{"formula": "LaPd2Si2 (100)", "sg": "No. 139", "case": "4.3-Å-thick slab", "xc": "PBE", "electronic DOS in a window of about ±0.2 eV centered on the Fermi energy [states/eV per atom]": 0.768}
{"formula": "delta′-NbN", "sg": "P63/mmc", "case": "(10-10) surface, 5.1 Å film", "xc": "PBEsol", "electronic DOS in a window of about ±0.2 eV centered on the Fermi energy [states/eV per atom]": 0.797}
{"formula": "ZrMoSe2Te2", "sg": "No. 6", "case": "2D form, 2L", "xc": "r²SCAN", "electronic DOS in a window of about ±0.2 eV centered on the Fermi energy [states/eV per atom]": 0.528}
{"formula": "Si2CGe", "sg": "No. 156", "xc": "PBEsol", "electronic DOS in a window of about ±0.2 eV centered on the Fermi energy [states/eV per atom]": 0.201}
{"formula": "BiRuO3", "sg": "R3c", "xc": "r²SCAN", "electronic DOS in a window of about ±0.2 eV centered on the Fermi energy [states/eV per atom]": 0.638}
{"formula": "ordered PtGe0.5Si0.5 (100)", "sg": "No. 31", "case": "3.6-Å-thick slab", "xc": "WC", "electronic DOS in a window of about ±0.2 eV centered on the Fermi energy [states/eV per atom]": 0.533}
{"formula": "ScCu2N2I (11-20)", "sg": "No. 187", "case": "4.8-Å-thick slab", "xc": "r²SCAN", "electronic DOS in a window of about ±0.2 eV centered on the Fermi energy [states/eV per atom]": 0.783}
{"formula": "TaMo3N4 (10-10)", "sg": "No. 164", "case": "4.9-Å-thick slab", "xc": "PBEsol", "electronic DOS in a window of about ±0.2 eV centered on the Fermi energy [states/eV per atom]": 0.463}
{"formula": "rock-salt LaP", "sg": "Fm-3m", "case": "(001) surface, 12.1 Å film", "xc": "PBEsol", "remark": "doubtful", "electronic DOS in a window of about ±0.2 eV centered on the Fermi energy [states/eV per atom]": 0.051}
{"formula": "TiNiGe2 (100)", "sg": "No. 31", "case": "7.7-Å-thick slab", "xc": "r²SCAN", "electronic DOS in a window of about ±0.2 eV centered on the Fermi energy [states/eV per atom]": 0.588}
{"formula": "HfNi2Si2 (100)", "sg": "No. 139", "case": "7.5-Å-thick slab", "xc": "revPBE", "electronic DOS in a window of about ±0.2 eV centered on the Fermi energy [states/eV per atom]": 0.861}
{"formula": "MoPt", "case": "(100) film, about 11 Å thick ({0001} on the underlying hexagonal axes)", "xc": "SCAN", "electronic DOS in a window of about ±0.2 eV centered on the Fermi energy [states/eV per atom]": 0.799}
{"formula": "Au2Cu2InSn (100)", "sg": "No. 107", "case": "6.0-Å-thick slab", "xc": "PBEsol", "electronic DOS in a window of about ±0.2 eV centered on the Fermi energy [states/eV per atom]": 0.445}
{"formula": "FeCo2 (0001)", "sg": "No. 164", "case": "18.5-Å-thick slab", "xc": "PBEsol", "electronic DOS in a window of about ±0.2 eV centered on the Fermi energy [states/eV per atom]": 1.200, "spin polarisation of the electronic states near the Fermi level [%]": -72.43, "largest local magnetic moment (spin contribution) [μB]": 2.572}
{"formula": "B2 AuZn (110)", "sg": "No. 221", "case": "13.5-Å-thick slab", "xc": "WC", "electronic DOS in a window of about ±0.2 eV centered on the Fermi energy [states/eV per atom]": 0.305}
{"formula": "InAlNSb", "sg": "R3m", "case": "(11-20) surface, 5.9 Å film", "xc": "PBE", "remark": "doubtful", "electronic DOS in a window of about ±0.2 eV centered on the Fermi energy [states/eV per atom]": 0.158}
{"formula": "titanium disulfide", "sg": "No. 164", "case": "2D form, 1 monolayer", "xc": "PBE+D3(BJ)", "remark": "doubtful", "electronic DOS in a window of about ±0.2 eV centered on the Fermi energy [states/eV per atom]": 0.153}
{"formula": "CrB-type nickel monoboride (100)", "case": "7.2-Å-thick slab", "xc": "BLYP", "electronic DOS in a window of about ±0.2 eV centered on the Fermi energy [states/eV per atom]": 0.322}
{"formula": "LiTiO2", "case": "(001)-oriented slab, around 8 Å in thickness", "xc": "optB88-vdW", "electronic DOS in a window of about ±0.2 eV centered on the Fermi energy [states/eV per atom]": 0.237}
{"formula": "HfTaS2Se2", "sg": "No. 6", "case": "2D form, 2L", "xc": "optB88-vdW", "electronic DOS in a window of about ±0.2 eV centered on the Fermi energy [states/eV per atom]": 0.375}
{"formula": "HfCoNiSi2 (100)", "sg": "No. 119", "case": "7.4-Å-thick slab", "xc": "PBEsol", "remark": "doubtful: the average over energy may be far from the value at the Fermi level itself, and can even change the other way", "electronic DOS in a window of about ±0.2 eV centered on the Fermi energy [states/eV per atom]": 0.746}
{"formula": "Na2HgSn", "sg": "F-43m", "case": "(110) surface, 5.1 Å film", "xc": "PBE", "remark": "doubtful", "electronic DOS in a window of about ±0.2 eV centered on the Fermi energy [states/eV per atom]": 0.168}
{"formula": "LuAuSn", "case": "(110) film, about 7 Å thick", "xc": "LDA", "electronic DOS in a window of about ±0.2 eV centered on the Fermi energy [states/eV per atom]": 0.978}
{"formula": "FeRh2Ni (11-20)", "sg": "No. 187", "case": "7.8-Å-thick slab", "xc": "revPBE", "remark": "doubtful", "electronic DOS in a window of about ±0.2 eV centered on the Fermi energy [states/eV per atom]": 1.956}